Calculated properties

Ba2ZnCd (space group Fm-3m) by PBEsol → cell volume per atom 34 Å³/atom
MoPt2-type WPt2, +1% biaxial strain in the (001) plane by PET-OMAD-S (machine-learned potential) → cell volume per atom 15 Å³/atom
Ag2ScGaSe2Te2 (space group C2) by PBEsol → cell volume per atom 28 Å³/atom
ScAsTe (space group P4/nmm) by r2SCAN → cell volume per atom 22 Å³/atom
TiMoN2 (space group Pmmn) by PBEsol → cell volume per atom 9 Å³/atom
Hg4SnSe5 (space group I4/mmm) by r2SCAN → cell volume per atom 24 Å³/atom
Heusler TiCo2Al (space group Fm-3m) by SevenNet-l3i5 (machine-learned potential) → cell volume per atom 12 Å³/atom
AlBNP (space group P3m1), at 10 GPa by PET-MAD-S 1.6+D3(BJ) (machine-learned potential) → cell volume per atom 11 Å³/atom